Calculated properties

Ag3Sn (space group Pmmn), D0a structure, axes b < c < a, in tension along [100], other stresses relaxed by PBEsol (remark: not checked against measurements) => engineering tensile strain at the peak stress 10 %
vanadium disilicide (space group P6222), C40 structure, in tension along [10-10], other stresses relaxed by r2SCAN (remark: not checked against measurements) => engineering tensile strain at the peak stress 15 %